| Compound | Case | Method | Remark | Calculated HOMO–LUMO gap of the doped supercell over the sampled k-points [eV] |
|---|---|---|---|---|
| MgZnO2 (Pmc21) with 12.5% of the Mg sites occupied by Sb (2.6×10²¹ cm⁻³) | ordered alloy, periodic array of neutral dopants, at the undoped r2SCAN lattice, site symmetry m, no spin-orbit coupling | TASK on r²SCAN geometries | not checked against measurements; the host is distorted throughout the cell; another form is close in energy, and other methods may prefer it | 0.857 |